Computed values

Calculations on trigonal Pt2ZrSSe5 (P3m1) (uniaxially strained by +1.5% along [0001]) with rVV10 yield a volume of 22.9 Å³ per atom. Calculations on L12 Ni3Cr with MS-PBEl yield a density of states N(E) averaged over approximately E_F ± 0.2 eV of 0.987 states/eV per atom, a ⟨v_F⟩ of 2.076 10⁵ m/s, a spin polarization near the Fermi level of 71.30 % and a max. atomic spin moment m_s of 2.588 μ_B. Calculations on Mg2CdZn2S5 (I-4m2) with HSE yield a volume of 22.1 Å³ per atom. With mTASK, we obtain for orthorhombic B2Al2N3As (Pmm2) a density of states N(E) averaged over approximately E_F ± 0.2 eV of 0.155 states/eV per atom. Calculations on Ca2NH (R3m) with HSE yield a calculated lowest direct bandgap of 3.031 eV. With PET-MAD-S 1.6 (machine-learned potential), we obtain for rhombohedral GaInN2 (R-3m) (at 1.5 GPa) a lattice thermal conductivity at 300 K, averaged over x, y and z of 6.543 W/m-K, a lattice thermal conductivity perpendicular to the c axis at 300 K of 6.229 W/m-K, a κ_L along the c axis at 300 K of 7.171 W/m-K and an average lattice thermal conductivity of the isotopically pure crystal at 300 K of 6.556 W/m-K. With MS-PBEl, we obtain for tetragonal NbTa5 (P4/mmm) a density of states N(E) averaged over approximately E_F ± 0.2 eV of 1.371 states/eV per atom. Calculations on rhombohedral Zn4CdSeTe4 (R3m) with GGA-PBEsol yield a volume of 27.9 Å³ per atom.